Computed values

We ran DD-PBE0 on HSE06 geometries on a germanium dopant on a silicon site neighboring an interstitial sodium atom in low quartz (SiO2) (charge 0, spin 1/2, about C1 symmetry, nucleus: Na with 6 O at 2.19 to 2.41 Å, part of the defect, 2.76 Å from the atom with the most spin) (remark: this charge is never the stable one; the isotropic part lacks core polarization) and found that its isotropic ²³Na hyperfine coupling a is 1.29 MHz and its axial ²³Na hyperfine coupling b (A∥ = a + 2b) is 0.43 MHz.